DFT results

We ran r2SCAN meta-GGA on an In atom (with a share of the trapped electrons; neighbours O at 2.13, 2.14 and 2.53 Å; nearest metal Ga at 2.77 Å; 3.12 Å from the defect) at interstitial H (charge -1; as a hydroxyl; nearest metals Ga at 2.4 Å, Zn at 2.5 Å, In at 3.1 Å, Ga at 3.4 Å and Zn at 3.6 Å) in low-density amorphous InGaZnO4 (5.53 g/cm³) (remark: not checked against measurements; a learned potential made the glass; metals trap two of the electrons, and in HSE06 such forms are almost never as stable as charge +1; includes a lasting rearrangement of the glass; without the cell's charged background, about 0.2 eV higher per unit of positive charge; with the core hole its sign may differ) and found that its initial-state indium 1s core-electron binding energy minus its mean value in the film without defects is 0.48 eV and its initial-state contribution to the In 1s binding energy shift, referenced to the same atom with no defect present is 0.53 eV.